Calculated properties

crystal	symmetry	system	functional	surface energy γ [J m⁻²]
ScInS3	R3c	(11-20) surface	r2SCAN meta-GGA	0.7
(101)-oriented SrCdBi2 surface	I4/mmm, tetragonal	-	r2SCAN+rVV10	0.7
(121)-oriented NaEr4Ge4 surface	Pnma, orthorhombic	-	r2SCAN meta-GGA	1.1
(210)-oriented double perovskite Cs2AgAsCl6 surface	-	-	r2SCAN+rVV10	0.3